In- and Nb-codoped o-HfO₂ (Pca2₁), In at 12.5% and Nb at 12.5% of the cation sublattice (stress-free, one quasi-random Hf24In4Nb4O64 cell, single domain, axis 1 the long one and 3 along the polarization as counted from fluorite) was studied in HSE06 hybrid DFT (remark: not checked against measurements), where its d33 piezoelectric coefficient equals -2.3 pm/V, its d31 piezoelectric coefficient equals -11.5 pm/V, its d32 piezoelectric coefficient equals -1.0 pm/V, its d15 piezoelectric coefficient equals -7.4 pm/V, its d24 piezoelectric coefficient equals 5.8 pm/V and its effective piezoelectric coefficient d33,f of a clamped film along c equals -4.51 pm/V.

Within r²SCAN+rVV10, wz-ZnO:Na,Ga with 4.17% Na and 4.17% Ga as percentages of all cation sites (stress-free, one quasi-random Zn44Na2Ga2O48 cell, single domain) (remark: this method missed its lab check) is found to have a d33 piezoelectric coefficient of 13.0 pm/V, a d31 piezoelectric coefficient of -6.4 pm/V, a d15 piezoelectric coefficient of -14.2 pm/V and an effective piezoelectric coefficient d33,f of a clamped film along c of 6.20 pm/V.

polar orthorhombic (Pca21) ZrO2 with Mg on 3.12% of the cation sites and Ta on 6.25% of the cation sites (stress-free, one quasi-random Zr29Ta2MgO64 cell, single domain, axis 1 the long one and 3 along the polarization as counted from fluorite) was studied in HSE06 hybrid DFT (remark: not checked against measurements), where its d33 piezoelectric coefficient equals -1.7 pm/V, its d31 piezoelectric coefficient equals -5.5 pm/V, its d32 piezoelectric coefficient equals -2.3 pm/V, its d15 piezoelectric coefficient equals -4.7 pm/V, its d24 piezoelectric coefficient equals 7.3 pm/V and its effective piezoelectric coefficient d33,f of a clamped film along c equals -3.74 pm/V.

wz-Al₀.₆₇Sc₀.₃₃N:Ca,Hf with 8.33% Ca and 8.33% Hf as percentages of all cation sites (stress-free, one quasi-random Al24Sc16Hf4Ca4N48 cell, single domain) was studied in DFT (PBEsol) (remark: the same calculation in r2SCAN+rVV10 missed its lab check; uncertain, as one strain is very soft; functionals disagree widely), where its d33 piezoelectric coefficient equals 130.3 pm/V.

polar orthorhombic (Pca21) HfO2 with N on 1.56% of the anion sites and F on 1.56% of the anion sites (stress-free, Hf32O62NF cell, single domain, axis 1 the long one and 3 along the polarization as counted from fluorite) was studied in HSE06 hybrid DFT (remark: not checked against measurements), where its d33 piezoelectric coefficient equals -1.4 pm/V, its d31 piezoelectric coefficient equals -3.8 pm/V, its d32 piezoelectric coefficient equals -1.5 pm/V, its d15 piezoelectric coefficient equals -3.4 pm/V, its d24 piezoelectric coefficient equals 5.3 pm/V and its effective piezoelectric coefficient d33,f of a clamped film along c equals -2.83 pm/V.

polar o-ZrO₂ with 3.12% of the cations replaced by Cd and 1.56% of the O sites left vacant as compensation (stress-free, one quasi-random Zr31CdO63 cell, single domain, axis 1 the long one and 3 along the polarization as counted from fluorite) was studied in DFT (PBEsol) (remark: not checked against measurements), where its d33 piezoelectric coefficient equals -2.1 pm/V, its d31 piezoelectric coefficient equals -1.7 pm/V, its d32 piezoelectric coefficient equals -3.5 pm/V, its d15 piezoelectric coefficient equals -2.5 pm/V, its d24 piezoelectric coefficient equals 9.6 pm/V and its effective piezoelectric coefficient d33,f of a clamped film along c equals -3.81 pm/V.

Within HSE06 hybrid DFT, Y- and Ta-codoped o-ZrO₂ (Pca2₁), Y at 6.25% and Ta at 6.25% of the cation sublattice (stress-free, one quasi-random Zr28Y2Ta2O64 cell, single domain, axis 1 the long one and 3 along the polarization as counted from fluorite) (remark: not checked against measurements) is found to have a d33 piezoelectric coefficient of -1.7 pm/V, a d31 piezoelectric coefficient of -4.9 pm/V, a d32 piezoelectric coefficient of -2.3 pm/V, a d15 piezoelectric coefficient of -4.1 pm/V, a d24 piezoelectric coefficient of 7.6 pm/V and an effective piezoelectric coefficient d33,f of a clamped film along c of -3.71 pm/V.

polar o-ZrO₂ with 18.8% of the cations replaced by Al and 4.69% of the O sites left vacant as compensation (stress-free, one quasi-random Zr26Al6O61 cell, single domain, axis 1 the long one and 3 along the polarization as counted from fluorite) was studied in DFT-LDA (remark: not checked against measurements; the polar phase is strongly distorted; functionals disagree widely), where its d33 piezoelectric coefficient equals -1.1 pm/V and its effective piezoelectric coefficient d33,f of a clamped film along c equals -1.26 pm/V.

Gd- and Nb-codoped o-ZrO₂ (Pca2₁), Gd at 12.5% and Nb at 12.5% of the cation sublattice (stress-free, one quasi-random Zr24Gd4Nb4O64 cell, single domain, axis 1 the long one and 3 along the polarization as counted from fluorite) was studied in r²SCAN+rVV10 (remark: not checked against measurements; uncertain, as one strain is very soft), where its d33 piezoelectric coefficient equals -4.7 pm/V, its d31 piezoelectric coefficient equals -6.0 pm/V, its d32 piezoelectric coefficient equals -3.5 pm/V, its d15 piezoelectric coefficient equals -4.5 pm/V and its d24 piezoelectric coefficient equals 11.1 pm/V.

Within HSE06 hybrid DFT, wurtzite GaN with substitutional Ca on 12.5% of cations, charge-compensated by N vacancies on 4.17% of the N sublattice (stress-free, one quasi-random Ga42Ca6N46 cell, single domain) (remark: the same calculation in r2SCAN+rVV10 missed its lab check) is found to have a d33 piezoelectric coefficient of 7.9 pm/V, a d31 piezoelectric coefficient of -3.9 pm/V, a d15 piezoelectric coefficient of -4.8 pm/V and an effective piezoelectric coefficient d33,f of a clamped film along c of 5.26 pm/V.

Within r²SCAN+rVV10, In-doped wurtzite AlN with In on 8.33% of cation sites, filling adjacent (0001) planes one after another (stress-free, Al44In4N48 cell, single domain) (remark: this method missed its lab check) is found to have a d33 piezoelectric coefficient of 5.0 pm/V, a d31 piezoelectric coefficient of -2.2 pm/V, a d15 piezoelectric coefficient of -3.1 pm/V and an effective piezoelectric coefficient d33,f of a clamped film along c of 3.78 pm/V.

wurtzite AlN with Ca on 12.5% of the cation sites and Zr on 12.5% of the cation sites (stress-free, one quasi-random Al36Ca6Zr6N48 cell, single domain) was studied in DFT (PBEsol) (remark: the same calculation in r2SCAN+rVV10 missed its lab check), where its d33 piezoelectric coefficient equals 16.4 pm/V, its d31 piezoelectric coefficient equals -6.3 pm/V, its d15 piezoelectric coefficient equals -3.6 pm/V and its effective piezoelectric coefficient d33,f of a clamped film along c equals 9.76 pm/V.

orthorhombic Pca2_1 ZrO₂:Y (6.25% of cation sites) with compensating vacancies on 1.56% and additional uncompensated vacancies on 1.56% of the O sites (stress-free, one quasi-random Zr30Y2O62 cell, single domain, axis 1 the long one and 3 along the polarization as counted from fluorite) was studied in r2SCAN meta-GGA (remark: not checked against measurements), where its d33 piezoelectric coefficient equals -2.3 pm/V, its d31 piezoelectric coefficient equals -1.6 pm/V, its d32 piezoelectric coefficient equals -2.9 pm/V, its d15 piezoelectric coefficient equals -2.2 pm/V, its d24 piezoelectric coefficient equals 9.7 pm/V and its effective piezoelectric coefficient d33,f of a clamped film along c equals -3.75 pm/V.

Within DFT-LDA, wz-GaN:Zn,Si with 25% Zn and 25% Si as percentages of all cation sites (stress-free, one quasi-random Ga24Zn12Si12N48 cell, single domain) (remark: the same calculation in r2SCAN+rVV10 missed its lab check) is found to have a d33 piezoelectric coefficient of 2.8 pm/V, a d31 piezoelectric coefficient of -1.5 pm/V, a d15 piezoelectric coefficient of -3.3 pm/V and an effective piezoelectric coefficient d33,f of a clamped film along c of 2.06 pm/V.

wz-AlN:In,Gd with 4.17% In and 4.17% Gd as percentages of all cation sites (stress-free, one quasi-random Al44In2Gd2N48 cell, single domain) was studied in r2SCAN meta-GGA (remark: the same calculation in r2SCAN+rVV10 missed its lab check), where its d33 piezoelectric coefficient equals 5.6 pm/V, its d31 piezoelectric coefficient equals -2.4 pm/V, its d15 piezoelectric coefficient equals -3.0 pm/V and its effective piezoelectric coefficient d33,f of a clamped film along c equals 4.17 pm/V.

Within HSE06 hybrid DFT, w-Al₀.₆₇Sc₀.₃₃N with 2.08% of the anion sites occupied by C and 2.08% by O (stress-free, one quasi-random Al32Sc16CN46O cell, single domain) (remark: the same calculation in r2SCAN+rVV10 missed its lab check) is found to have a d33 piezoelectric coefficient of 22.2 pm/V, a d31 piezoelectric coefficient of -7.8 pm/V, a d15 piezoelectric coefficient of -2.2 pm/V and an effective piezoelectric coefficient d33,f of a clamped film along c of 12.22 pm/V.

La-doped wurtzite AlN with La on 8.33% of cation sites, filling adjacent (0001) planes one after another (stress-free, Al44La4N48 cell, single domain) was studied in r²SCAN+rVV10 (remark: this method missed its lab check), where its d33 piezoelectric coefficient equals 6.7 pm/V, its d31 piezoelectric coefficient equals -2.7 pm/V, its d15 piezoelectric coefficient equals -5.8 pm/V and its effective piezoelectric coefficient d33,f of a clamped film along c equals 4.92 pm/V.

wz-AlN:In,Lu with 8.33% In and 8.33% Lu as percentages of all cation sites (stress-free, one quasi-random Al40In4Lu4N48 cell, single domain) was studied in DFT-LDA (remark: the same calculation in r2SCAN+rVV10 missed its lab check), where its d33 piezoelectric coefficient equals 7.6 pm/V, its d31 piezoelectric coefficient equals -3.2 pm/V, its d15 piezoelectric coefficient equals -3.8 pm/V and its effective piezoelectric coefficient d33,f of a clamped film along c equals 5.23 pm/V.

Within DFT-LDA, wurtzite-type BeO with magnesium substituted on 4.17% of the cation sites (stress-free, one quasi-random Be46Mg2O48 cell, single domain) (remark: not checked against measurements) is found to have a d33 piezoelectric coefficient of 1.8 pm/V, a d31 piezoelectric coefficient of -0.9 pm/V, a d15 piezoelectric coefficient of -1.1 pm/V and an effective piezoelectric coefficient d33,f of a clamped film along c of 1.36 pm/V.

wurtzite-type Al₀.₈₃Sc₀.₁₇N with gadolinium substituted on 12.5% of the cation sites (stress-free, one quasi-random Al34Sc8Gd6N48 cell, single domain) was studied in r2SCAN meta-GGA (remark: the same calculation in r2SCAN+rVV10 missed its lab check), where its d33 piezoelectric coefficient equals 14.8 pm/V, its d31 piezoelectric coefficient equals -5.8 pm/V, its d15 piezoelectric coefficient equals -3.3 pm/V and its effective piezoelectric coefficient d33,f of a clamped film along c equals 8.76 pm/V.

Within HSE06 hybrid DFT, Y- and Ta-codoped o-ZrO₂ (Pca2₁), Y at 3.12% and Ta at 3.12% of the cation sublattice (stress-free, one quasi-random Zr30YTaO64 cell, single domain, axis 1 the long one and 3 along the polarization as counted from fluorite) (remark: not checked against measurements) is found to have a d33 piezoelectric coefficient of -1.7 pm/V, a d31 piezoelectric coefficient of -4.9 pm/V, a d32 piezoelectric coefficient of -2.4 pm/V, a d15 piezoelectric coefficient of -4.2 pm/V, a d24 piezoelectric coefficient of 7.4 pm/V and an effective piezoelectric coefficient d33,f of a clamped film along c of -3.69 pm/V.

Within r²SCAN+rVV10, wz-AlN:Li,Ta with 16.7% Li and 16.7% Ta as percentages of all cation sites (stress-free, one quasi-random Al32Li8Ta8N48 cell, single domain) (remark: this method missed its lab check; uncertain, as one strain is very soft; functionals disagree widely) is found to have a d33 piezoelectric coefficient of 33.8 pm/V.

Within r2SCAN meta-GGA, Ti-alloyed polar Pca2₁ ZrO₂ with Ti on 6.25% of cation sites (stress-free, one quasi-random Zr30Ti2O64 cell, single domain, axis 1 the long one and 3 along the polarization as counted from fluorite) (remark: not checked against measurements) is found to have a d33 piezoelectric coefficient of -2.6 pm/V, a d31 piezoelectric coefficient of -9.8 pm/V, a d32 piezoelectric coefficient of -3.7 pm/V, a d15 piezoelectric coefficient of -8.0 pm/V, a d24 piezoelectric coefficient of 7.8 pm/V and an effective piezoelectric coefficient d33,f of a clamped film along c of -5.51 pm/V.

w-GaN:(Zn,O) with Zn substituting 8.33% of cations and O substituting 8.33% of anions (stress-free, one quasi-random Ga44Zn4N44O4 cell, single domain) was studied in DFT (PBEsol) (remark: the same calculation in r2SCAN+rVV10 missed its lab check), where its d33 piezoelectric coefficient equals 2.9 pm/V, its d31 piezoelectric coefficient equals -1.6 pm/V, its d15 piezoelectric coefficient equals -3.5 pm/V and its effective piezoelectric coefficient d33,f of a clamped film along c equals 2.13 pm/V.